crystal	space group	system	method	remark	substitution energy [eV]
hexagonal Sb2Te	P-3m1	Mn substituting for Sb (site 3 of 3), 1 in 24	MACE-MPA-0 (machine-learned potential)	doubtful: it includes the strain energy of another functional's geometry	1.18
TiTa3Co8	P-4m2	W substituting for Ta (next to 12 Co and 4 Ta), 1 in 6	PET-OMat-S (machine-learned potential)	-	0.74
Mo$_{3}$VS$_{3}$Se$_{5}$	P3m1	Ti substituting for Mo (site 1 of 3), 1 of 9 replaced	rVV10	-	-0.49
HfNi$_{2}$Si$_{2}$	I4/mmm	Mn substituting for Si, 1 of 10 replaced	PET-OMat-S (machine-learned potential)	-	2.44
CrFe$_{2}$AlB$_{4}$	Pmmm	Ga substituting for Al, 1 of 4 replaced	r2SCAN	-	0.87
SrAu$_{3}$Si$_{2}$	P-1	Sn substituting for Si (6-fold site), 1 of 8 replaced	PBEsol	-	-0.09
Ru$_{5}$Pt	P-62m	Cu substituting for Ru (next to 3 Pt and 9 Ru), 1 of 30 replaced	r2SCAN	-	0.93
Ba$_{2}$Ag$_{2}$SeTeF$_{2}$	P4mm	S substituting for Se, 1 of 4 replaced	HSE06	doubtful: it includes the strain energy of another functional's geometry	0.17
MgAg$_{2}$TeSe$_{4}$	Imma	Li substituting for Mg, 1 of 4 replaced	HSE06	-	1.16
beta-Mn-type Mo$_{3}$Al$_{2}$C	-	In substituting for Al, 1 of 8 replaced	r2SCAN+SOC	-	1.10
epsilon-indium monoselenide	-	B substituting for Se (site 2 of 2), 1 of 16 replaced	optB86b-vdW	doubtful: it includes the strain energy of another functional's geometry	4.39
alpha-copper(II) orthovanadate	-	Mn substituting for Cu (4-fold site), 1 of 6 replaced	PBEsol	-	-2.35
TiMoC2	R-3m	Nb substituting for Mo, 1 in 7	PBEsol	-	-1.10
ScTiMn$_{4}$	F-43m	Ta substituting for Sc, 1 of 4 replaced	MACE-MPA-0 (machine-learned potential)	-	-0.27
double perovskite MgLa$_{2}$GeO$_{6}$	-	Eu substituting for La, 1 of 6 replaced	HSE06	doubtful: it includes the strain energy of another functional's geometry	1.93
SrPtGa	P6$_{3}$/mmc	Cd substituting for Ga, 1 of 8 replaced	HSE06	-	0.66